diamond (C), substitutional Na, charge -1, spin 1, about C2v symmetry, nucleus: C with 4 C at 1.47 to 1.55 Å, 1.47 Å from the atom with the most spin, mean of 6 alike by DD-PBE0 on HSE06 geometries → isotropic ¹³C hyperfine coupling a -10.9 MHz, axial ¹³C hyperfine coupling b (A∥ = a + 2b) -0.60 MHz, net spin on the atom (in its Voronoi cell) -0.002 electrons